Al4NiRh3 (P4/mmm, No. 123), neutral rhodium on the aluminum site (8-fold site), 32-atom cell by HSE06 -> electronic DOS in a window of about ±0.4 eV centered on the Fermi energy 0.321 states/eV per atom
CaNi4O8 (R-3m), Si substituting for O (site 1 of 2), 1 in 16 by PBEsol (remark: doubtful) -> electronic DOS in a window of about ±0.4 eV centered on the Fermi energy 0.401 states/eV per atom, spin polarisation in the vicinity of the Fermi level 48.48 %, total magnetization of the cell 3.993 μB, largest local magnetic moment (spin contribution) 0.806 μB
RuZrHfSi2 (C2/m, No. 12) by LDA -> electronic DOS in a window of about ±0.4 eV centered on the Fermi energy 0.513 states/eV per atom
Zr2AlFe7Au2 (P21), middle pair by HISS (remark: doubtful: the cells may be in different spin or electronic states, so their differences needn't come from the stated change) -> electronic DOS in a window of about ±0.4 eV centered on the Fermi energy 0.295 states/eV per atom, spin polarisation in the vicinity of the Fermi level -5.06 %, total magnetization of the cell 38.04 μB, largest local magnetic moment (spin contribution) 3.155 μB